We ran DSH on benitoite-type BaSi4O9 and found that its theoretical max. energy gap near E_F is 8.481 eV and its theoretical HOMO-LUMO gap is 8.481 eV.

We ran r²SCAN on a neutral radium-site vacancy in MgRa2F6 (space group I4/mmm, tetragonal) (supercell size: 45 atoms) and found that its total magnetic moment per cell is 2 μB and its largest on-site spin moment is 0.307 μB.